DFT results

Within DFT (r2SCAN), neutral antisite phosphorus on the magnesium sublattice (PMg) in MgAgP (F-43m, cubic) (supercell of 24 atoms) is found to have a mean outward shift of the defect site's first shell of neighbours of -0.040 Å and a largest shift of a host atom of 0.040 Å.

Within SOGGA, the BaAg(010) surface (Pnma, orthorhombic) (4.9 Å slab) (remark: doubtful: it includes the strain energy of another functional's geometry) is found to have a surface energy of 0.53 J/m2.

Neutral antisite strontium on the gadolinium sublattice (SrGd) in Sr₂GdRuO₆ (P2₁/c, monoclinic) (supercell of 40 atoms) was studied in HISS (remark: not the ground state), where its calculated widest gap near the Fermi level equals 0.948 eV, its calculated gap between filled and empty levels equals 0.850 eV, its net spin moment of the cell equals 32 μB and its largest spin moment on one atom equals 6.912 μB.

Within DFT (LDA), the NaCuF₃(100) surface (Pnma, orthorhombic) (11.1 Å slab) is found to have a largest spin moment on one atom of 0.000 μB.